First-principles data

indium dangling bond with two As neighbours and one O neighbour plus an added H atom, near an Al$_{2}$O$_{3}$/InAs(001) (In-terminated) interface, 0.5 Å into the InAs from interface 2, the lower cation-terminated (001) face of InAs against Al2O3
functional: r²SCAN
remark: one site in one model; shallow levels aren't counted; a lower structure may be missing
stable charge from the valence band maximum to the conduction band minimum of InAs: 0.00 e